First-principles data

Crystal & Space group & Method & Calculated energy band gap [eV] \\
\hline
Li₃Au₃H₄F₂ & Cm & r2SCAN meta-GGA & 1.61 \\